{"formula": "Ti₂SiAs₃", "sg": "#115", "case": "neutral interstitial O, 24-site supercell", "xc": "optB86b-vdW", "mean density of states in a window of roughly ±0.4 eV centred on EF [states/eV per atom]": 0.349}
{"formula": "SrCa₂Au", "sg": "#123", "case": "neutral vacant Sr site, 32-site supercell", "xc": "r2SCAN+SOC", "mean density of states in a window of roughly ±0.4 eV centred on EF [states/eV per atom]": 0.875}
{"formula": "PdCuZnAl", "sg": "#216", "case": "(110) facet, 6.3 Å thick layer", "xc": "r2SCAN+SOC", "γ_surf [J m⁻²]": 1.36}
{"formula": "ZrCoZn", "sg": "#189", "xc": "DFT-r2SCAN", "remark": "doubtful: the cells may be in different spin or electronic states, so their differences needn't come from the stated change", "bulk modulus B0 [GPa]": 148}
{"formula": "YPd₅Te", "sg": "#123", "case": "Y-site Gd, 1/4 substitution", "xc": "SCAN+rVV10", "mean density of states in a window of roughly ±0.4 eV centred on EF [states/eV per atom]": 0.341, "spin polarization ratio near the Fermi energy [%]": -0.01, "net spin magnetization integrated over the cell [μB]": 7.108, "highest spin moment of any atom [μB]": 6.916}
{"formula": "Sr₄SbTe₂Cl", "sg": "#139", "case": "(100) facet, 6.5 Å thick layer", "xc": "DFT-HSE06", "calculated minimum vertical band gap [eV]": 2.126}
{"formula": "Sr₂PdNi₃As₄", "sg": "#115", "xc": "optB86b-vdW", "mean density of states in a window of roughly ±0.4 eV centred on EF [states/eV per atom]": 0.605}
{"formula": "NaSr₂LaS₄", "sg": "#10", "case": "neutral La on the Sr site (site 2 of 2), 32-site supercell", "xc": "DFT-HSE06", "calculated largest Eg near the Fermi energy [eV]": 2.628, "calculated HOMO-LUMO gap [eV]": 0.000}
{"formula": "TaW₂Mo", "sg": "#99", "case": "(110) facet, 9.0 Å thick layer", "xc": "SG4", "work function φ [eV]": 4.64}
{"formula": "Bi₅SbSe₃Te₆", "sg": "#8", "case": "sheet, 1-layer", "xc": "HSE12", "remark": "doubtful", "conduction band minimum below the vacuum level [eV]": 4.55}
{"formula": "NbPt₃Al₂", "sg": "#123", "case": "(101) facet, 8.2 Å thick layer", "xc": "DFT-HSE06", "calculated Eg [eV]": 0.00}
{"formula": "PtSe2Br2", "sg": "C2/m", "case": "sheet, 1 layer", "xc": "r2SCAN+D3(BJ)", "cleavage energy Ecl [J m⁻²]": 0.31}
{"formula": "ScNbO₄", "sg": "#15", "xc": "MACE-MPA-0 (machine-learned potential)", "remark": "without LO-TO splitting", "maximum zone-center phonon frequency (no LO-TO splitting) [cm^-1]": 778}
{"formula": "TaNbMoRh", "sg": "#216", "case": "neutral Rh on the Nb site, pure-element reservoirs, 32-atom supercell", "xc": "AM05", "remark": "doubtful: it includes the strain energy of another functional's geometry", "formation energy [eV]": 0.32}
{"formula": "NaYO₂", "sg": "#15", "case": "neutral vacant Na site (site 2 of 2), 32-site supercell", "xc": "DFT-PBEsol", "average outward relaxation of the first-neighbor shell around the defect [Å]": 0.087, "max. displacement of host atoms [Å]": 0.117}
{"formula": "Ti4GaGeN2", "sg": "P-6m2", "case": "Pb substituting for Ga, 1 in 4", "xc": "r2SCAN+rVV10+SOC", "mean density of states in a window of roughly ±0.4 eV centred on EF [states/eV per atom]": 0.499}